Simulation summary

[DFT-HSE06] Nb6Mo5Mn [Immm]: density of states within about 0.4 eV of the Fermi level = 0.562 states/eV per atom
[DFT-PBEsol] Be2BO3F [R-3c], hydrogen-on-oxygen substitution, 1 out of 18: net spin moment of the cell = 1 μB, largest spin moment on one atom = 0.043 μB
[DFT-r2SCAN] Y5Ru4Ga [P4/mmm], (110) surface, 9.6 Å film: surface energy = 1.57 J/m2
[rev-vdW-DF2] RhKSe2(11-20) slab [R-3m], film thickness 9.6 Å: electron affinity = 3.73 eV